DFT results

compound; system; method; remark; segregation-induced change in GB specific resistance [fΩ m²]; area-specific resistance [fΩ m²]; mean electron reflectivity [%]; ballistic Landauer conductance per unit area [×10¹⁵ S/m²]
H at the (11-22)[1-100] symmetric tilt boundary in hexagonal close-packed Ru; interstitial, 1.06 solute atoms per nm²; LAK + Landauer transport; "the same calculation in r2SCAN missed its lab check on pure metals' clean boundaries; may not be converged"; 0.001; 0.395; 40.0; 1.012
Mg-doped Σ5 (310)[001] symmetric tilt grain boundary in bcc Mo; substituting for Mo, 6.37 solute atoms per nm²; LAK + Landauer transport; "the same calculation in r2SCAN missed its lab check on pure metals' clean boundaries; the solute changed the boundary's structure; may not be converged"; 0.949; 1.65; 66.2; 0.4006
Ni-decorated Σ11 (113)[1-10] STGB of FCC Cu; substituting for Cu, 1.18 solute atoms per nm²; LAK + Landauer transport; "the same calculation in r2SCAN missed its lab check on pure metals' clean boundaries; the solute hardly binds there; the solute's site lies off the boundary plane; may not be converged"; 0.0165; 0.0835; 8.64; 1.034